First-principles data

[SevenNet-0+D3(BJ) (machine-learned potential)] MoCaBa2O6 (space group C2/m): lowest optical phonon at the zone centre (negative if imaginary) = 35.16 cm⁻¹
[r2SCAN meta-GGA] InCaNaF6 (space group P3): lowest optical phonon at the zone centre (negative if imaginary) = 68.17 cm⁻¹, mean electronic relative permittivity = 2.373, long-wavelength refractive index (mean over directions) = 1.540, birefringence (extraordinary less ordinary index) = 0.031